trigonal YScCTe (P-3m1, trigonal), at the lattice parameters of YScCSe by PBEsol -> electrical resistivity at 300 K 31 uOhm cm
cubic MgYAuGa (F-43m, cubic) by r2SCAN -> electrical resistivity at 300 K 16 uOhm cm